Computed values

* Bi4Sb2Se9, nanosheet: PBE+D3(BJ) (remark: doubtful: it includes the strain energy of another functional's geometry) ΔE_mix vs. isostructural 2D Sb2Se3 and 2D Bi2Se3 -1.377 meV atom⁻¹